Computed values

* hexagonal AlHPRb (11-20) surface (P6_3mc), d_slab = 9.9 Å: HSE03 (remark: doubtful: it includes the strain energy of another functional's geometry) surface energy 0.48 J/m2
* hexagonal CrMo2N4V (11-20) surface (P-6m2), d_slab = 4.1 Å: HSE06 (remark: doubtful: it includes the strain energy of another functional's geometry) surface energy 2.78 J/m2
* Y2PdAuAl4 (Amm2), (010) surface, 8.7 Å film: WC (remark: doubtful: it includes the strain energy of another functional's geometry) surface energy 1.64 J/m2
* CaBi (P4/mmm), (110) surface, 5.2 Å film: r²SCAN surface energy 0.56 J/m2